Calculated properties

Within ωB97M-V//r²SCAN+rVV10 with a CCSD(T) cluster correction, the reaction O-SiMe3* + H → O-SiMe2(CH2)* + H2 (hydrogen abstraction by a radical; following O-H* + SiMe3(NMe2) → O-SiMe3* + HNMe2; the grafted Si is bonded to one O of the surface) on α-cristobalite SiO2(101) with 4.9 single silanols per nm² (1.63 nm² cell) (remark: not checked against measurements) is found to have an adsorption energy before reaction, E(adsorbed) − E(separated) of 0.01 eV, a reaction energy ΔE, separated reactants → separated products of -0.10 eV, a reaction energy to the adsorbed product state, referenced to the separated reactants, before desorption of -0.12 eV and a desorption energy of the gas-phase product of 0.02 eV.